DFT results

C5H6ClN3 in P21/c | r²SCAN+rVV10 | Cl 3p PDOS per atom integrated over occupied states: 5.1 | barycentre of the filled part of the Cl 3p band referenced to the valence band edge Ev: -3.77 eV
Ba2Pt7Al12 in P-6, No. 174 | r²SCAN | bulk modulus K: 115 GPa
ScHf4Ru5 in P4/mmm, No. 123 | r²SCAN | bare plasma frequency ωpl: 4.53 eV | √⟨v_F²⟩: 7.62 ×10⁵ m/s | electrical resistivity times electron MFP: 19.1 ×10⁻¹⁶ Ω m² | ħω_p,min: 4.09 eV | maximum plasma frequency: 4.73 eV | ρ0λ along the best axis: 17.4 ×10⁻¹⁶ Ω m²
Ag3Au7Al2 in P-1, No. 2 | r²SCAN | bare plasma frequency ωpl: 5.63 eV | √⟨v_F²⟩: 8.98 ×10⁵ m/s | electrical resistivity times electron MFP: 14.6 ×10⁻¹⁶ Ω m² | ħω_p,min: 5.17 eV | maximum plasma frequency: 6.10 eV | ρ0λ along the best axis: 12.6 ×10⁻¹⁶ Ω m²
Y3Cu3Ga8 in Immm, No. 71 | r²SCAN | ε″ (interband, 3 eV): 21 | ε″ (interband, 5 eV): 7.9
KNaPbCl6 in P-31c, No. 163 | r²SCAN+rVV10 | convex hull distance ΔE_hull: 37 meV per atom | cohesive energy Ec: 2.95 eV atom⁻¹ | crystallographic density Dx: 2.99 g/cm3 | ΔHf (incl. SOC): -1.482 eV atom⁻¹
Li5BiSi2O8 in C2, No. 5 | r²SCAN shifted to the HSE06 gap | photon energy at which the direct absorption coefficient reaches 1 μm⁻¹: 3.97 eV | calculated absorption onset relative to the band gap: 0.13 eV | photon energy at which the direct absorption coefficient reaches 10 μm⁻¹: 4.12 eV | direct optical absorption coefficient α at λ = 589 nm: 0.00 per μm | ideal PCE at 0.5 μm absorber thickness (direct transitions only): 0.0 %
Na3CeY2O6 in C2/m, No. 12 | r²SCAN+U | mean net atomic charge of Na from Bader analysis: 0.86 e | mean net atomic charge of Ce from Bader analysis: 2.00 e | mean net atomic charge of Y from Bader analysis: 2.15 e | mean net atomic charge of O from Bader analysis: -1.48 e
Bi4MgS7 in Cm, No. 8 | r²SCAN+rVV10 shifted to the HSE06 gap | long-wavelength refractive index: 3.28 | high-frequency dielectric constant: 10.7 | real refractive index (589 nm): 4.00 | birefringence Δn at long wavelengths: 0.337 | optical anisotropy Δn (589 nm): 0.760 | photon energy at which the direct absorption coefficient reaches 1 μm⁻¹: 1.86 eV
ordered EuI1.5Br0.5 in P3m1, No. 156 | r²SCAN+rVV10 | barycentre of the filled part of the Br 4p band referenced to the valence band edge Ev: -4.82 eV
GaAlP2S8 in P222, No. 16 | r²SCAN with spin–orbit coupling | valence-band spin-splitting energy: 0.00 meV | spin-splitting energy ΔE (CB): 0.00 meV
LaCo6Si6 in P6/mmm, No. 191 | r²SCAN | mean net atomic charge of La from Bader analysis: 1.24 e | mean net atomic charge of Co from Bader analysis: -0.33 e | mean net atomic charge of Si from Bader analysis: 0.12 e
TlCr2SnO8 in C2/m, No. 12 | r²SCAN+U | E_form: -1.65 eV atom⁻¹
Sc2PtSi in P2_1/m, No. 11 | r²SCAN | reflectance (λ = 450 nm): 43 % | reflectance (λ = 550 nm): 52 % | reflectance (λ = 633 nm): 55 % | reflectance (λ = 650 nm): 56 %
Hf2CoIr in Fm-3m, No. 225 | r²SCAN (remark: metallic, and in good metals electrons carry most of the heat) | B/G: 2.54 | compressional wave velocity: 4.33 km s⁻¹ | S-wave velocity VS: 2.20 km s⁻¹ | average elastic wave velocity vm: 2.46 km s⁻¹ | TD: 286 K | κ_min: 0.74 W m⁻¹ K⁻¹
CsPbNbS4 in P2_1/m, No. 11 | r²SCAN+rVV10 | E_form: -1.12 eV atom⁻¹